r²SCAN gives B2S3 (Cc) a mean Bader basin volume (B) of 3.8 Å³ and a mean Bader basin volume (S) of 21.2 Å³. r2SCAN+rVV10 predicts that Ho2CdS4 (Fd-3m) has a mean Bader basin volume (Ho) of 15.0 Å³, a mean Bader basin volume (Cd) of 21.0 Å³ and a mean Bader basin volume (S) of 30.5 Å³. r²SCAN gives CuGe2As3 (Imm2) a mean Bader basin volume (Cu) of 15.7 Å³, a mean Bader basin volume (Ge) of 19.8 Å³ and a mean Bader basin volume (As) of 25.6 Å³. r²SCAN gives Ti8Sn2C3N3 (P-3m1) a mean Bader basin volume (Ti) of 8.8 Å³, a mean Bader basin volume (Sn) of 24.7 Å³, a mean Bader basin volume (C) of 12.8 Å³ and a mean Bader basin volume (N) of 11.8 Å³. r²SCAN predicts that SrLaZn4 (Pmmm) has a mean Bader basin volume (Sr) of 19.9 Å³, a mean Bader basin volume (La) of 25.0 Å³ and a mean Bader basin volume (Zn) of 24.7 Å³. r²SCAN gives Hf3Nb2Ga3 (P6_3/mcm) a mean Bader basin volume (Hf) of 17.4 Å³, a mean Bader basin volume (Nb) of 16.5 Å³ and a mean Bader basin volume (Ga) of 20.6 Å³. r²SCAN predicts that La2MnC2 (C2/m) has a mean Bader basin volume (La) of 22.1 Å³, a mean Bader basin volume (Mn) of 14.9 Å³ and a mean Bader basin volume (C) of 16.0 Å³. r²SCAN gives TaGeSi (P4/nmm) a mean Bader basin volume (Ta) of 14.8 Å³, a mean Bader basin volume (Ge) of 18.2 Å³ and a mean Bader basin volume (Si) of 15.2 Å³.